Computed values

Formula; Space group; System; Functional; Remark; Result
hexagonal dipalladium silicide; P-62m; Cd solute, chemical-potential range limited by precipitation of the pure elements or by vacancies forming spontaneously, without other compounds as competing phases; PBEsol on r²SCAN geometries; the same calculation in r2SCAN missed its lab check; "equilibrium E_a for Pd-vacancy-assisted diffusion from the ground-state site, Pd-rich 4.94 eV; activation energy for Pd-vacancy-mediated diffusion at equilibrium under Si-rich conditions, referenced to the most stable site 1.87 eV"
a-InZnO (In:Zn = 1:1); -; O atom (bonded to 3 In and 1 Zn at 1.98 to 2.24 Å), no defects, quench #6; HSE06 on r²SCAN geometries; "such values missed their lab check; a learned potential made the glass"; nuclear quadrupole coupling constant C_Q of ¹⁷O 2.51 MHz
a-GaZnO (Ga:Zn = 1:2); -; "O atom (bonded to 1 Ga and 3 Zn; to 1 Ga and 2 Zn without the defect; 2.97 Å from the defect) at an O vacancy (charge 0; the missing O was bonded to 1 Ga and 2 Zn; nearest metals Zn at 1.3 Å, Ga at 1.6 Å, Zn at 1.7 Å, Zn at 3.4 Å and Ga at 3.5 Å)"; HSE06 on r²SCAN geometries; "such values missed their lab check; a learned potential made the glass"; nuclear quadrupole coupling constant C_Q of ¹⁷O -3.46 MHz
a single Na adatom on Cu(110); -; -; DFT-PBEsol; the same calculation in r2SCAN+rVV10 missed its lab check on barriers; "adatom migration barrier for hopping in the most favorable direction 0.055 eV; hopping diffusion barrier along the second easiest direction 0.405 eV; exchange diffusion barrier with a surface atom 0.786 eV"
beta-trisilicon tetranitride; P63/m; Os substituting for Si, charge +1, spin 1/2, about Cs symmetry, nucleus: N with 2 Si at 1.75 Å and 1 Os at 1.96 Å, 1.96 Å from the atom with the most spin; r²SCAN on HSE06 geometries; in a test radical the isotropic part was over 25% off the all-electron value; "isotropic ¹⁴N hfcc -1.88 MHz; axial part b of the ¹⁴N hyperfine interaction (A∥ = a_iso + 2b) 1.23 MHz"
beta-gallia; C2/m; Rh substituting for Ga, charge +2, spin 1, on the Ga site with 6 O at a mean 2.00 Å, about Cs symmetry, nucleus: O with 1 Rh at 1.91 Å and 2 Ga at 1.91 Å, 1.91 Å from the atom with the most spin; r²SCAN on HSE06 geometries; -; net unpaired spin inside the atomic Voronoi polyhedron 0.205 electrons
wurtzite cadmium(II) selenide; -; vanadium substituting for Cd; DD-RSH-CAM; "spin-orbit coupling matters here, and is left out; less sure for a partly filled d or f shell; this method missed its lab check"; "(+1/0) defect level above the top of the valence band 1.26 eV; (+1/0) defect level below the bottom of the conduction band 0.85 eV"
initially bare rutile SnO2(110), after adsorbing 4.7 H per nm²; -; reaction 1/2 H2(g) → H(surface), 1.29 nm² cell; r²SCAN+rVV10; "not checked against measurements; a rebuilt layer, which a real surface needn't reach; electrons probably enter the slab's conduction band, so it's sensitive to the cell and method; sensitive to the slab's thickness"; "integral reaction energy at this coverage, averaged from zero coverage -0.81 eV; mean ΔE_rxn from 3.1 nm⁻² up to this coverage -0.53 eV"
LiF; Fm-3m; cleavage on the (111) plane, cut between atomic planes 1.15 Å apart, with Li outermost on one side and F on the other; DFT-r2SCAN; "not checked against measurements; may depend on the slab's thickness"; "unrelaxed work of separation (both surfaces combined) 10.05 J m⁻²; unrelaxed work of separation per bond broken 1.44 eV"
zinc-blende indium monophosphide; -; defect pair of C substituting for P and S substituting for P, defect charge of 0; DFT-r2SCAN; "such values missed their lab check, which had only other elements; one k-point can split like atoms by about 0.3 eV"; "P 2p core-electron binding energy shift ΔCEBE referenced to defect-free bulk (initial-state model, mean of 2 atoms at a distance of 5.4 Å from the defect centre) -0.11 eV; P 2p binding energy shift relative to defect-free bulk in the initial-state approximation (single atom 6.2 Å from the defect centre) -0.11 eV; P 2p binding energy shift relative to defect-free bulk in the initial-state approximation (single atom 6.3 Å from the defect centre) 0.12 eV"
hexagonal molybdenum monophosphide; P-6m2; brittle cleavage parallel to the (10-11) crystallographic plane, structure type: WC, bulk layer spacing at the cut: 1.75 Å, terminations of the two faces: Mo/P; r²SCAN+rVV10 on r²SCAN geometries; "not checked against measurements; r2SCAN probably overstates the clean faces' magnetism"; "Griffith work of fracture after relaxation in a 1×1 in-plane cell (both fracture surfaces together) 4.73 J m⁻²; unrelaxed work of separation (both surfaces combined) 5.28 J m⁻²; critical stress σ_c for rigid cleavage, estimated at the r²SCAN peak-stress opening 38.3 GPa"
cubic cadmium(II) telluride; -; defect pair of H in an interstitial position and H in an interstitial position, charge 0, D2d symmetry, local vibrational mode: the 4th highest of 5, a hindered rotation of H2, far from harmonic, degenerate; DFT-r2SCAN; -; "fractional contribution of one of the defect's two hydrogen atoms to the kinetic energy of the mode 0.69; fractional contribution to the mode's kinetic energy from the defect's other hydrogen atom 0.21; tilt of the oscillation direction away from ⟨110⟩ for one of the two H atoms of the defect complex 3 deg"
monoclinic HfO2(001) after amination, with bridge-bonded NH2 at 3.8 nm⁻² and bridge-bonded OH at 3.8 nm⁻²; -; "surface N atom (bonded to 2 H, O and Hf; donating an H bond to O; 0.1 Å above the adsorbate-free surface's top heavy atom) beside reacted XeF2 (split into Xe (with no bond to the surface) and 2 × F (on Hf)), 0.95 nm⁻² coverage"; r²SCAN ΔSCF on r²SCAN+rVV10 geometries; "its lab check passed, but had no case like this; the surface is metastable, as it has a lower form; other products may be lower; less sure, as electrons probably drifted into a level that the hole pulls down"; N 1s BE (vs. E_vac of the adsorbate-free surface, one-point calibration to experiment) 406.17 eV
the aqueous cleavage of the Si-N bond of Si(NH2)2F-NHSiH3 (a cluster model of silicon nitride) by water (helped by H3PO4); -; 3 further explicit waters, etchant at 1 mol/L, an alternative to the lowest path found, associative path; r²SCAN-D4/SMD//B3LYP-D4; "this method missed its lab check; ωB97M-V's Si-N barriers are far below those from measured etch rates"; maximum Gibbs energy rise from the reactants or any minimum to a later transition state at 25 °C 63.7 kJ mol⁻¹
amorphous phase of In-Ga-Zn-O with 5:1:3 cation stoichiometry; -; "In atom (bonded to 5 O and 1 H; to 6 O without the defect; 2.19 Å from the defect) at an O vacancy holding one H (charge +1; as H on metal; the missing O was bonded to 4 In; nearest metals In at 2.0 Å, In at 2.0 Å, In at 2.3 Å, In at 3.6 Å and In at 3.6 Å)"; LAK on r²SCAN geometries; "such values missed their lab check, which had only other elements; a learned potential made the glass"; indium-115 quadrupolar coupling C_Q 337 MHz
fluorinated bixbyite In2O3(111), with 3.4 F per nm²; -; ligand transfer F* + SiCl3(CH3) → Cl* + SiFCl2(CH3), which hands Cl to a top In atom (originally bonded to 3 O and 3 F), 1.78 nm² cell; rev-vdW-DF2//r²SCAN+rVV10; r2SCAN+rVV10 missed its lab check on barriers; "apparent activation barrier relative to the separated reactants 0.49 eV; reverse activation barrier relative to the adsorbed products 1.77 eV"
WSe2 stack of 6 layers with layer stacking AbA BcB CaC AbA CaC AbA, sites lettered from the bottom; -; sites labeled bottom to top, uppercase for anions and lowercase for cations; optB86b-vdW; not checked against measurements; "VBM relative to the vacuum level above -5.076 eV; CBM energy referenced to the top-surface vacuum level -4.034 eV"
interstitial H in amorphous In-Hf-Zn-O with an In:Hf:Zn atomic ratio of 3:1:2; -; E_F = E_CBM, μ = ½E(H2); DFT-r2SCAN; "a learned potential made the glass; not checked against measurements"; "standard deviation over samples of the formation energy at the most stable site, charge +1 0.19 eV; σ(E_f) across samples (lowest-energy site, q = -1, only the hydride for q = -1) 0.19 eV"
wurtzite gallium mononitride; P63mc; defect pair of Be substituting for Ga and Si substituting for Ga, charge 0, Cs symmetry, local vibrational mode: the 9th highest of 9, shared by the defect's Si and Be, in a phonon gap; DFT-r2SCAN; -; "kinetic energy distribution (KED) fraction for the Be atom in the defect 0.34; kinetic energy distribution (KED) fraction for the Si atom in the defect 0.24; normalized kinetic energy distribution (KED) weight in the mode for a neighboring N atom 1.76 Å away from the defect's Si 0.09; normalized kinetic energy distribution (KED) weight in the mode for a neighboring N atom 1.79 Å away from the defect's Si 0.03; normalized kinetic energy distribution (KED) weight in the mode for a neighboring N atom 1.78 Å away from the defect's Si 0.03; angle between the c axis and the displacement of the defect Be atom 12 deg"
gas-phase ion-pair formation e⁻ + GeH2(NMe2)2 → GeH2(NMe2)⁻ + NMe2⁺ (rearranged) + e⁻; -; -; ωB97M-V//ωB97X-D3(BJ); not checked against measurements; thermochemical threshold at 0 K 7.17 eV
In_i near the a-Al2O3/a-InGa3Zn2O8 interface; -; 2.8 Å into the amorphous InGa3Zn2O8 from interface 1, bonded to 6 O at charge +3, bonded to 1 Ga + 3 O at charge +1; DFT-HSE06; "one site in one model; the glass itself may hold the carrier; includes a wider rearrangement of the stack; not converged with the cell's size; this method missed its lab check; includes rebonding"; ΔQ = (Σ m_i ΔR_i²)^½ between charge states +3 and +1 19.9 amu^½ Å
Al(EtCp) adsorbed on Al-terminated Ni2Al3(10-11); -; -; RPBE//rev-vdW-DF2; the same calculation in rev-vdW-DF2 missed its lab check on binding energies; "harmonic Gibbs free energy of adsorption at 10 Pa and 200 °C 0.08 eV; harmonic Gibbs free energy of adsorption at 10 Pa and 300 °C 0.35 eV; harmonic Gibbs free energy of adsorption at 10 Pa and 400 °C 0.61 eV"
Mo3Si; Pm-3n; Ag on Si's site; RPBE on r²SCAN geometries; not checked against measurements; solution energy of Ag relative to bulk Ag and bulk Si 2.69 eV
3C-gallium monophosphide; -; As substituting for Ga, charge -1, spin 1/2, about C3v symmetry, nucleus: Ga with 4 P at 2.35 to 2.37 Å, 3.14 Å from the atom with the most spin, mean of 3 alike; DFT-HSE06; the isotropic part lacks core polarization; "⁶⁹Ga isotropic hyperfine coupling -24.8 MHz; ⁶⁹Ga anisotropic hyperfine parameter b (A∥ = a + 2b) -1.77 MHz"
hydroxylated monoclinic ZrO2(-111), with 4.5 bridging OH per nm²; -; N atom (bonded to 3 F, and to Zr of the surface) of intact adsorbed NF3, coverage 0.75 per nm²; r²SCAN on r²SCAN+rVV10 geometries; "at best metastable, as a reacted form is lower; less sure, as electrons probably drifted into a level that the hole pulls down"; "QTAIM charge of N in the presence of the core hole, including the hole's charge 0.48 e; Bader electrons gained by the adsorbate upon core-hole creation (overestimates the charge transfer) 0.50"
CH3O* → HCHO* + H* step on Al-terminated D0₂₃-ZrAl3(110); -; -; RPBE//rev-vdW-DF2; -; activation energy (E_a) relative to the adsorbed reactant state 2.10 eV
dissociation of adsorbed SiFN(CH3)2 into adsorbed SiN(CH3)2 and adsorbed F on the Si-terminated (021) surface of ZrSi2 (c < a < b setting); -; -; optB88-vdW//rev-vdW-DF2; "the same calculation in rev-vdW-DF2 missed its lab check; the barrier may be too low, as DFT didn't follow the whole path"; activation energy (E_a) relative to the adsorbed reactant state 0.52 eV
the aqueous reaction HF + GeF2(OH)(OSiH3) → SiH3(OH) + GeF3(OH); -; undissociated molecules at 1 mol/L in pure water, no explicit solvent; r²SCAN-D4/SMD//B3LYP-D4; "checked against only a few measurements; the continuum hydrates HF too weakly"; G(products) − G(reactants) at 25 °C -15.3 kJ mol⁻¹
substitutional N on the O site in amorphous Ga-Zn-O (Ga:Zn = 2:1); -; O site coordinated by two Ga (1.94, 2.13 Å) and two Zn (1.97, 1.98 Å) in the pristine host; DFT-r2SCAN; "a learned potential made the glass; not checked against measurements, and a related check on crystals missed; the RPA puts such levels lower in energy; one site in one model; includes a lasting rearrangement of the glass"; (+1/−1) defect level below the bottom of the conduction band 1.41 eV
a shorted capacitor of polar (Pca21) Hf0.5Zr0.5O2 (111) between Ru(0001) electrodes; -; 6 cation planes thick, ordered alloy, hcp Ru strained to fit the film, abrupt single-domain model, polarization counted from cubic fluorite, with W in place of the metal of the electrode's first plane at its top interface, at the top electrode; PBEsol with a finer k-mesh on r²SCAN+rVV10 geometries; "the same calculation in r2SCAN+rVV10 missed its lab check; includes any change in the interface's bonding"; change in electron Schottky barrier height on polarization reversal (P away from minus toward the electrode) 0.26 eV
hafnium zirconate; Pc; defect pair of Al substituting for Hf and W substituting for Hf, polar orthorhombic phase, Hf and Zr in alternate (001) planes, charge 0, spin 1/2, about C1 symmetry, nucleus: Hf with 7 O at 2.03 to 2.26 Å, 3.79 Å from the atom with the most spin; r²SCAN on HSE06 geometries; -; net unpaired spin inside the atomic Voronoi polyhedron 0.003 electrons
α-Ga2O3 (R-3c) with Ta on 1.56% of the Ga sites (6.5×10²⁰ cm⁻³); -; periodic array of neutral dopants, at the undoped r2SCAN lattice, site symmetry 1, no spin-orbit coupling; TASK on r²SCAN geometries; "not checked against measurements; another form is close in energy, and other methods may prefer it; dopant states pin the Fermi level, so the carrier count is an estimate"; "theoretical mean energy of the in-gap dopant band (majority spin, VBM = 0) 4.31 eV; theoretical bottom of the majority-spin impurity band in the band gap, measured from the valence band maximum 4.31 eV; theoretical in-gap impurity band (IB) upper edge for majority spin (VBM = 0) 4.31 eV; fractional occupancy f of the majority-spin impurity band within the gap 100 %; weight of the majority-spin in-gap impurity states on the Ta site 78 %; combined contribution of the sites adjacent to the Ta dopant to the spin-majority defect band in the gap 12 %"